According to BEEF-vdW, a neutral Zn-on-Ga antisite in Zn3GaO4 in I-42m (32-atom cell) has a density of states within about 0.4 eV of the Fermi level of 0.089 states/eV per atom. At the PBEsol level, Cs2AuMnBr6 in I4/mmm (remark: without LO-TO splitting) shows a highest zone-center phonon of 268 cm⁻¹. According to r2SCAN, the Si_As defect (site 1 of 5) in In4Al3P2As5 in Cm (on 1 of 15 sublattice sites) has a lattice constant a of 7.161 Å, a lattice constant b of 4.135 Å, a lattice constant c of 23.95 Å, a mean distance from the doped site to its 4 nearest neighbours of 2.483 Å and a change in volume per atom of -0.092 %. At the r2SCAN level, the B_C defect (site 1 of 2) in Hf5C4O in C2/m (on 1 of 12 sublattice sites) shows a lattice constant a of 10.83 Å, a lattice constant b of 3.274 Å, a lattice constant c of 8.019 Å, a mean distance from the doped site to its 6 nearest neighbours of 2.319 Å and a change in volume per atom of 0.802 %. According to HISS, MgZrSe2 in P63/mmc has a calculated smallest direct gap of 1.385 eV. At the PET-OMat-S (machine-learned potential) level, ordered Mg0.25Cd0.25Hg0.5Te0.875Se0.125 in I4mm shows a formation energy of -0.28 eV per atom. According to PBEsol, a (010) film of CrPt5 (about 12 Å thick, with Ni for the outermost Pt) has a density of states within about 0.2 eV of the Fermi level of 1.349 states/eV per atom, a spin polarisation near the Fermi level of 51.07 % and a largest spin moment on one atom of 2.149 μB. At the GAM level, the Bi_S defect (site 2 of 3) in Cd3Zn4S3Te4 in R3m (on 1 of 9 sublattice sites) (remark: doubtful: the moment doesn't fit the electron count, so bands are partly filled on this k-mesh) shows a net spin moment of the cell of 0.752 μB and a largest spin moment on one atom of 0.152 μB. According to optPBE-vdW, LaRhGe(001) surface in C2/m (slab thickness = 20.7 Å) (remark: doubtful: it includes the strain energy of another functional's geometry) has a surface energy of 0.90 J/m². At the r2SCAN level, the Ni_Ge[0] defect in LaNiGeN in P4/nmm (32-atom host supercell) (remark: doubtful: the result may have an error that comes from the set-up or the analysis) shows a mean outward shift of the defect site's first shell of neighbours of 0.033 Å. According to vdW-DF2, the (010) surface of KO3I in P21/m (6.4 Å film) has an electron affinity of 2.84 eV. According to r2SCAN, the (001) surface of FeIr2 in C2/m (12.1 Å film) (remark: not the ground state) has a mean distance to the nearest neighbour of 2.605 Å, a distance between the film's outermost nuclei of 10.48 Å and a shortest distance between two atoms of 2.570 Å.